DFT (r2SCAN) gives the (010) surface plane of CuGeO3 [P21/c, monoclinic] (13.5 Å thin film) a VBM depth below vacuum of 6.95 eV.
hybrid DFT (HSE06) predicts that the (001) surface of BaSe3 [Cmcm] (11.7 Å film) has a VBM depth below vacuum of 5.05 eV.
rSCAN predicts that the (100) surface plane of ordered AlP0.6As0.4 [C2, monoclinic] (17.6 Å thin film) has a VBM depth below vacuum of 5.36 eV.
SOGGA predicts that the (100) surface of SrV3O8 [C2/m] (4.3 Å film) has a VBM depth below vacuum of 5.49 eV.
mBEEF gives the (11-20) surface plane of ordered Mg0.25Cd0.75S0.25Te0.75 [P3m1, trigonal] (6.7 Å thin film) a VBM depth below vacuum of 5.87 eV.
r2SCAN+D3(BJ)-ATM predicts that a two-dimensional (2D) nanosheet of InLiI4O12 [P-1, triclinic] (1 ML) has a VBM depth below vacuum of 7.26 eV.
DFT (LDA) gives the (010) surface of Bi3AsS3 [P21/m] (10.3 Å film) a VBM depth below vacuum of 4.92 eV.
DFT-PBEsol predicts that the (010) surface plane of Ge9C [Cm, monoclinic] (7.7 Å thin film) has a VBM depth below vacuum of 4.63 eV.
DFT (r2SCAN) predicts that the (100) surface plane of InCaO2Cl [C2/m, monoclinic] (16.2 Å thin film) has a VBM depth below vacuum of 6.65 eV.
DFT-PBEsol predicts that the (11-20) surface of Li6AsSb [P-6m2] (9.0 Å film) has a VBM depth below vacuum of 4.00 eV.
DFT (LDA) gives the (010) surface plane of GaZnCuSe3 [Cm, monoclinic] (4.0 Å thin film) a VBM depth below vacuum of 5.44 eV.
MS-B86bl gives the (11-20) surface plane of Al2InPSb2 [P3m1, trigonal] (8.5 Å thin film) a VBM depth below vacuum of 4.93 eV.
hybrid DFT (HSE06) gives the (100) surface of InGa2As2Sb [Imm2] (6.3 Å film) a VBM depth below vacuum of 5.16 eV.
HISS predicts that the (001) surface of Cs2MnSnTe4 [Fddd] (6.3 Å film) has a VBM depth below vacuum of 5.06 eV.
r2SCAN+D4 predicts that a sheet of Mg2Al2Se3Te2 [P-3m1] (2 layers) has a VBM depth below vacuum of 5.36 eV.
DFT-PBEsol gives the (11-20) surface of MgHg3SeTe3 [R3m] (4.5 Å film) a VBM depth below vacuum of 5.29 eV.